DFT results

formula & space group & method & real part ε1 of the complex permittivity for 633 nm light & imaginary part of the dielectric function at 633 nm \\
\hline
Mg8Pd2Zn & Cm & r2SCAN meta-GGA & -19 & 19 \\
CoGe2Pt & Pmc21 & r2SCAN meta-GGA & 10 & 27 \\
Fe2PdAu & P4/mmm & r2SCAN meta-GGA & -11 & 18 \\
As3La2Ni4Pd & P-4m2 & r2SCAN meta-GGA & 0.82 & 16 \\
AgMg5Pd3 & P63/mcm & r2SCAN meta-GGA & -14 & 6.4 \\
Al9Cu2Y & I41/amd & r2SCAN meta-GGA & -27 & 29 \\
BaP2Rh5 & Immm & r2SCAN meta-GGA & -1.3 & 22 \\
MgNb3S6 & P6322 & r2SCAN meta-GGA & 15 & 2.3 \\
Mg3YZn & P21/m & r2SCAN meta-GGA & -8.3 & 19 \\
La3MgNi8 & R3m & r2SCAN meta-GGA & 0.47 & 23 \\
YZn17Zr & R3m & r2SCAN meta-GGA & 4.2 & 29 \\
YMg2Pd4In & R-3m & r2SCAN meta-GGA & -7.8 & 13 \\
Ti6IrZn5 & Cmmm & r2SCAN meta-GGA & -2.1 & 24 \\
Ca2GaIn3Pt2 & Cm & r2SCAN meta-GGA & -2.7 & 16 \\
BaPd2Zn9 & I41/amd & r2SCAN meta-GGA & -14 & 19 \\
TiNi2Pd & P4/mmm & r2SCAN meta-GGA & -0.68 & 45 \\